formula & symmetry & case & method & remark & net magnetization [μB/atom] & experiment \\
\hline
cesium cobalt trichloride & R-3m & lattice fixed to that of CsMnCl3 & WC & - & 0.60 & - \\
Mn2Fe2N & Cmmm & - & DFT-r2SCAN & - & 2.06 & - \\
La2MnZn4Pb & Cmcm & - & DFT-PBE & - & 0.00 & - \\
Fe2STe & P-6m2 & - & DFT-PBE & - & 1.13 & - \\
RuNbO4 & Cmmm & under an applied pressure of 5 GPa & DFT-PBEsol & - & 0.00 & - \\
VReS2Se2 & P3m1 & - & DFT-PBEsol & - & 0.00 & - \\
CdMnCl4 & - & sheet, +2.4% biaxial strain in its plane & PBEsol+U & - & 0.83 & - \\
NbCoCu & Imma & - & DFT-PBEsol & - & 0.10 & - \\
VNbO4 & Pc & - & HSEsol & - & 0.33 & - \\
Fe2Ni2O & Cmmm & +1.5% strain along [001], no Poisson relaxation & DFT-PBEsol & - & 1.50 & - \\
vanadium dioxide & - & atomically thin sheet & DFT-PBEsol & - & 0.20 & - \\
RuMnS4 & Cmmm & - & DFT-PBE & not the ground state & 0.36 & - \\
Na2MnSiO5 & P4/nmm & - & DFT-r2SCAN & - & 0.00 & - \\
MnFeTi2O6 & R3 & at 3 GPa & DFT-HSE06 & - & 0.10 & - \\
WRuO4 & P-6m2 & - & PBE+D3(BJ) & - & 0.13 & - \\
Cr3CoS4Br4 & - & atomically thin sheet, uniaxially strained by +1.2% along a shortest lattice vector & PBE+U & - & 0.92 & - \\
Mg4VN4 & P-43m & biaxial ε∥ = +1.2%, (001) plane & DFT-PBEsol & - & 0.11 & - \\
MnFe2Ni9 & Cmmm & biaxial ε∥ = -1.5%, (001) plane & DFT-PBE & - & 1.20 & - \\
RuCo5O8 & Cm & - & PBE+U & - & 0.06 & - \\
Ti2NbVO8 & Cm & - & PBE+U & - & 0.17 & - \\
CoNi2Cu & C2/m & biaxial ε∥ = +2%, (001) plane & DFT-PBEsol & - & 0.69 & - \\
Mn2Ni2N & Cmmm & under an applied pressure of 12 GPa & DFT-PBE & - & 1.18 & - \\
RuNiCo3 & I4mm & - & DFT-PBE & doubtful & 1.33 & - \\
H2NiO2 & C2/m & - & optB86b-vdW+U & - & 0.00 & - \\
Sr2Mn2O5 & Pbam & -1.5% biaxial strain in the (010) plane & DFT-PBEsol & not the ground state & 0.89 & - \\
CdFeNb2O7 & Ima2 & - & PBE+U & - & 0.00 & - \\
Ca2ZrVS6 & P-3m1 & - & optB86b-vdW & - & 0.05 & - \\
BFO & R3m & - & DFT-HSE06 & - & 0.00 & BiFeO3 (perovskite): saturation moment per atom 0.01 μB (in a saturating field, 5 K, weak ferromagnetism of canted antiferromagnet, epitaxial film, SQUID magnetometry) \\
MnCoNi4O8 & F-43m & - & PBE+U & - & 0.86 & - \\
MnP-type FeAs & Pnma & +1.6% biaxial strain in the (001) plane & DFT (LDA) & - & 0.00 & - \\
KNaNiF4 & Fmm2 & biaxial ε∥ = +1%, (110) plane & DFT-r2SCAN & - & 0.00 & - \\
Zr2FeSe2S2 & Cm & +1% biaxial strain in the (001) plane & DFT-PBEsol & - & 0.29 & - \\